Simulation summary

r²SCAN run on Ca3PdGa3Ge2 (P-62m), (10-10) surface plane, 17.9 Å film finished: average DOS within approximately ±0.2 eV of the Fermi level = 0.436 states/eV per atom
GGA-PBEsol run on Y3Ag3Si2Ge (P-62m), (10-10) surface plane, 18.1 Å film finished: average DOS within approximately ±0.2 eV of the Fermi level = 0.247 states/eV per atom
r²SCAN run on NbAu4 (I4/m), (101) surface plane, 10.5 Å film finished: average DOS within approximately ±0.2 eV of the Fermi level = 0.580 states/eV per atom
TM run on WMoIrAg, (001)-cut slab, about 10 Å thick (on the ordered crystal's own axes), with Ta for the outermost Mo finished: average DOS within approximately ±0.2 eV of the Fermi level = 0.659 states/eV per atom
WC run on Sc3Se2S2 (C2/m) finished: average DOS within approximately ±0.2 eV of the Fermi level = 0.296 states/eV per atom
HSE run on NiCu2Al2, (010)-cut slab, about 7 Å thick ({001} on the underlying tetragonal axes), with In for the outermost Al (remark: doubtful) finished: average DOS within approximately ±0.2 eV of the Fermi level = 0.324 states/eV per atom
r²SCAN run on Co4CuGa5 (P4/mmm), (110) surface plane, 8.0 Å film finished: average DOS within approximately ±0.2 eV of the Fermi level = 0.462 states/eV per atom, largest atomic spin magnetic moment = 1.225 Bohr magnetons
GGA-PBEsol run on YFeB (P4/nmm), (100) surface plane, 3.5 Å film finished: average DOS within approximately ±0.2 eV of the Fermi level = 0.999 states/eV per atom, spin polarisation in the vicinity of the Fermi level = 3.67 %, largest atomic spin magnetic moment = 0.263 Bohr magnetons
GGA-PBEsol run on Pt2Ni5 (C2/m), (100) surface plane, 11.9 Å film finished: average DOS within approximately ±0.2 eV of the Fermi level = 1.509 states/eV per atom, spin polarisation in the vicinity of the Fermi level = -72.88 %, largest atomic spin magnetic moment = 0.831 Bohr magnetons
GGA-PBEsol run on RhAu3Cu4 (C2/m), (100) surface plane, 6.0 Å film (remark: doubtful) finished: average DOS within approximately ±0.2 eV of the Fermi level = 0.485 states/eV per atom
MS-PBEl run on PtCu6 (R-3m) finished: average DOS within approximately ±0.2 eV of the Fermi level = 0.309 states/eV per atom
BLYP run on CsPtF6 (R-3m), (11-20) surface plane, 8.0 Å film finished: average DOS within approximately ±0.2 eV of the Fermi level = 1.753 states/eV per atom
HSE03 run on PuRh3 (Pm-3m) finished: average DOS within approximately ±0.2 eV of the Fermi level = 1.798 states/eV per atom, average Fermi velocity = 2.701 10⁵ m/s
LDA run on BaZrIr (P4/nmm), (100) surface plane, 11.7 Å film finished: average DOS within approximately ±0.2 eV of the Fermi level = 1.224 states/eV per atom
GGA-PBEsol run on Ni2MnGa (I4/mmm), (100) surface plane, 5.6 Å film finished: average DOS within approximately ±0.2 eV of the Fermi level = 0.660 states/eV per atom, spin polarisation in the vicinity of the Fermi level = -33.51 %, largest atomic spin magnetic moment = 3.678 Bohr magnetons
HSE run on SrPd2Sb2, (100)-cut slab, about 14 Å thick, with Ni for the outermost Pd finished: average DOS within approximately ±0.2 eV of the Fermi level = 0.379 states/eV per atom
GGA-PBEsol run on AuAg6Zn2, (110) film, about 11 Å thick (on the ordered crystal's own axes) finished: average DOS within approximately ±0.2 eV of the Fermi level = 0.233 states/eV per atom
r2SCAN+D3(BJ) run on CaBi (P4/mmm), (110) surface plane, 7.9 Å film (remark: doubtful) finished: average DOS within approximately ±0.2 eV of the Fermi level = 0.871 states/eV per atom
LDA run on La3Ti2N6 (I4/mmm), (101) surface, 7.7 Å film finished: average DOS within approximately ±0.2 eV of the Fermi level = 0.291 states/eV per atom
LDA run on Heusler HfPd2Sn (Fm-3m), (110) surface plane, 11.5 Å film finished: average DOS within approximately ±0.2 eV of the Fermi level = 0.635 states/eV per atom
r²SCAN run on BaIn (Cmcm), (010) surface plane, 12.4 Å film (remark: doubtful) finished: average DOS within approximately ±0.2 eV of the Fermi level = 0.382 states/eV per atom
r²SCAN run on Ru3Pt2Ni (P3m1), (11-20) surface, 4.1 Å film finished: average DOS within approximately ±0.2 eV of the Fermi level = 1.167 states/eV per atom, spin polarisation in the vicinity of the Fermi level = -6.88 %, largest atomic spin magnetic moment = 1.073 Bohr magnetons
r²SCAN run on CaPb (P4/mmm), (101) surface plane, 11.2 Å film (remark: doubtful) finished: average DOS within approximately ±0.2 eV of the Fermi level = 0.526 states/eV per atom
WC run on Zr8N3O2 (C2/m), (100) surface, 15.6 Å film finished: average DOS within approximately ±0.2 eV of the Fermi level = 0.747 states/eV per atom
SOGGA run on Ti2Co3Si (P63/mmc), (10-10) surface plane, 12.4 Å film finished: average DOS within approximately ±0.2 eV of the Fermi level = 1.075 states/eV per atom
SOGGA run on CaScSe2 (R-3m), (10-10) surface, 6.8 Å film finished: average DOS within approximately ±0.2 eV of the Fermi level = 0.782 states/eV per atom
r2SCAN+D3(BJ) run on Sr2Cu (I4/mmm), (100) surface, 9.5 Å film finished: average DOS within approximately ±0.2 eV of the Fermi level = 0.926 states/eV per atom
LDA run on Mn3Ni2 (P4/mmm) finished: average DOS within approximately ±0.2 eV of the Fermi level = 0.777 states/eV per atom, spin polarisation in the vicinity of the Fermi level = -46.04 %, largest atomic spin magnetic moment = 3.719 Bohr magnetons
r2SCAN+D3(BJ) run on Ra2LuMoO6 (Fm-3m) finished: average DOS within approximately ±0.2 eV of the Fermi level = 0.392 states/eV per atom
HSE run on Ca6AgGa5 (Cmmm), (010) surface plane, 15.3 Å film (remark: doubtful: the cells may differ in a second way, such as a distortion that only some of them made, so their differences needn't come from the stated change) finished: average DOS within approximately ±0.2 eV of the Fermi level = 0.370 states/eV per atom
WC run on MgScHfFe (P4mm), (110) surface, 6.5 Å film (remark: doubtful) finished: average DOS within approximately ±0.2 eV of the Fermi level = 0.892 states/eV per atom
r²SCAN run on Ta5Mo (P-3m1), (10-10) surface plane, 15.9 Å film finished: average DOS within approximately ±0.2 eV of the Fermi level = 1.135 states/eV per atom